{"compound": "tetragonal Zn2Li2SbP", "space_group": "P-4m2", "method": "PBEsol", "remark": "doubtful: the gap is so narrow that the bands may be inverted", "hole mass (harmonic mean over directions) [m_e]": 0.119}